DFT results

1. Ni$_{2}$YSi$_{2}$ in P4/nmm: r²SCAN+rVV10 r2SCAN+rVV10 work of adhesion W$_{ad}$ with Mg(0001) 2.03 J/m2